InNiCoZr2 in Cmmm, no. 65 ((001) in-plane biaxial strain of -0.75%) was studied in vdW-DF2, where its DOS near EF (about ±0.2 eV) equals 0.735 states/eV per atom.